Calculated properties

| compound | space group | system | functional | strain energy Es [meV per atom] | axial stress under uniaxial loading (tensile positive) [GPa] |
|---|---|---|---|---|---|
| HgMgO2 | R-3m | under uniaxial strain of -1% in the [1-100] direction | PBEsol | 0.623 | -1.261 |